Computed values

compound  symmetry  system  functional  remark  result
a-SiO2 with a surface OH coverage of 4.1 per nm²  -  (2,4-dimethylpentadienyl)(ethylcyclopentadienyl)ruthenium adsorbed on a full inhibitor layer of acetic acid (bound by AcOH + OH* → C2H3O2* + H2O; 3.4 per nm²), less one molecule per cell,, slab cell with a surface area of 1.45 nm²  optB88-vdW//r2SCAN+rVV10  not checked against measurements; one patch of a glass that a learned potential made; the slab has a lower form  molecular ΔE_ads (negative for binding) -1.06 eV
amorphous InGaZnO4 surface at a coverage of 6.9 OH per nm²  -  O atom (in HMoO3; bonded to Mo; accepting an H bond from O) of the adsorbed product of the step O-MoO2Cl* + H2O → O-MoO2(OH)* + HCl (earlier: MoO2Cl2 binds at O-H and loses Cl as HCl), adsorbed at a surface density of 0.86 × 10¹⁴ per cm²  PBEsol ΔSCF on r2SCAN+rVV10 geometries  its lab check passed, but had no case like this; one small patch, and a learned potential made the glass; the surface is metastable, as it has a lower form; the product may have lower forms  E_B(O 1s) (adsorbate-free surface E_vac = 0, calibrated to one experimental line) 536.03 eV; O 1s relative binding energy (substrate line set to zero) 1.39 eV
aluminum nitride  P6_3mc  ordered alloy with B on 1 of 6 Al sites, wurtzite phase, neutral Al5BN6 cell with P31m symmetry  RPBE  -  mean a-axis lattice parameter in terms of the host cell 3.061 Å; average lattice parameter c referred to the host unit cell 4.890 Å
an isolated pair of neutral Mn and Au atoms  -  lowest electronic state found, classical scattering by the repulsive part of the potential, by centre-of-mass energy  scalar-relativistic ωB97M-V  not checked against measurements  diffusion cross-section Q⁽¹⁾ at E = 100 eV 4.43 Å²; diffusion cross-section Q⁽¹⁾ at E = 300 eV 2.79 Å²; diffusion cross-section Q⁽¹⁾ at E = 1000 eV 1.59 Å²; diffusion cross-section Q⁽¹⁾ at E = 3000 eV 0.881 Å²
CH2CHC_ads → CHCHC_ads + H_ads on aluminum-terminated Al3Ta(110)  -  -  optB88-vdW//rev-vdW-DF2  not checked against measurements  Δ_rE for separately adsorbed species 0.28 eV
Cl_O defect in a-In-Ga-O (In/Ga = 3/1)  -  charge +1, as a chloride ion, with Cl bonded to Ga at 2.33 Å, Ga at 2.67 Å, In at 2.80 Å, In at 2.91 Å  DFT (r2SCAN)  a learned potential made the glass  highest harmonic vibrational frequency of the defect atoms (host fixed) 279 cm-1; Bader effective charge of that Cl -0.67 e
clean Si(001)-(2×1)  -  reaction H2O(g) → OH* + H* (dissociative adsorption) at neighbouring atoms of two dimers in one row (bare Ge and bare Ge), lateral cell area of 2.36 nm²  HSE06-D3(BJ)//r2SCAN+rVV10  not checked against measurements; the adsorbed state is at another site  pre-reaction adsorption energy, negative when bound -0.88 eV
SiBr4 adsorbate on the clean (111) surface of iridium  -  coverage 0.98 per nm², reacted: split into SiBr2 (on Ir) and 2 × Br (on Ir), 2 Br-Si bonds opened  r2SCAN+rVV10  this method missed its lab check; other products may be lower  reactive adsorption energy E_ads vs. gas-phase adsorbate (more negative = stronger binding) -3.39 eV
CH2NH adsorbed on the Mo/N-terminated (001) surface of β-Mo2N  -  -  optB88-vdW//rev-vdW-DF2  the same calculation in rev-vdW-DF2 missed its lab check  chemisorption or physisorption energy (negative if bound) -2.45 eV; ΔE_form with CH4, NH3 and H2 gases as the energy reference -0.10 eV
the reaction MoF2* → MoF* + F* on Mo(110)  -  -  harmonic transition-state theory on optB88-vdW//rev-vdW-DF2  the same calculation in rev-vdW-DF2 missed its lab check on barriers  log10 of the forward rate constant in s⁻¹ at 200 °C 4.0; log10 of the forward rate constant in s⁻¹ at 300 °C 5.7; log10 of the forward rate constant in s⁻¹ at 400 °C 6.9; lg(k_rev/s⁻¹) at 300 °C, site-normalised, unit coverages 7.3
adlayer of acac on Si-terminated PtSi(011) (axes b < a < c)  -  1.58 nm² cell, acac: acetylacetonate  optB88-vdW//rev-vdW-DF2  not checked against measurements; lies above a mixture of thinner and denser layers in rev-vdW-DF2  mean formation energy per adsorbate at 3.2 per nm², referenced to CH4(g), H2O(g) and H2(g) 3.45 eV
In-Zn-O in the amorphous phase (In:Zn at. ratio 1:2)  -  O atom (bonded to 1 In and 3 Zn; 3.94 Å from the defect) at an O vacancy (charge +2; the missing O was bonded to 3 In and 2 Zn; nearest metals Zn at 2.2 Å, In at 2.4 Å, In at 2.4 Å, Zn at 2.4 Å and In at 2.6 Å)  HSE06 on r2SCAN geometries  such values missed their lab check; a learned potential made the glass  ¹⁷O C_Q 2.33 MHz
gas-phase dissociation Se(iPr)2 → Se(iPr) + iPr  -  -  PBE0-D3(BJ)//ωB97X-D3(BJ)  not checked against measurements  bond strength (BDE, 0 K) 2.45 eV
amorphous 3:1:2 indium-gallium-zinc oxide  -  O atom (bonded to 3 In at 2.08 to 2.18 Å), no defects, quench #2  r2SCAN with semicore states  such values missed their lab check; a learned potential made the glass  ¹⁷O C_Q 5.03 MHz
amorphous 4:2:3 indium-gallium-zinc oxide  -  O atom (bonded to 1 In, 1 Ga and 2 Zn; 2.71 Å from the defect) at an O vacancy holding two H (charge 0; as two H on metals; the missing O was bonded to 2 In and 2 Ga; nearest metals Ga at 1.7 Å, Ga at 2.2 Å, In at 2.4 Å, In at 2.4 Å and Zn at 3.6 Å)  DFT (r2SCAN)  not checked against measurements; a learned potential made the glass; with the core hole its sign may differ  initial-state O 1s binding energy relative to the average for oxygen in the defect-free film -0.04 eV; O 1s binding energy shift in the initial-state approximation, relative to the same atom without the defect 0.09 eV
amorphous In-Ga-Zn oxide (In:Ga:Zn = 1:2:1)  -  O atom (bonded to 2 Ga and 1 Zn; 3.82 Å from the defect) at interstitial H (charge +1; as a hydroxyl; nearest metals Ga at 2.4 Å, In at 2.6 Å, In at 2.7 Å, In at 2.9 Å and In at 3.0 Å)  DFT (r2SCAN)  not checked against measurements; a learned potential made the glass; without the cell's charged background, about 0.2 eV higher per unit of positive charge; with the core hole its sign may differ  initial-state O 1s binding energy relative to the average for oxygen in the defect-free film 0.33 eV; O 1s binding energy shift in the initial-state approximation, relative to the same atom without the defect 0.02 eV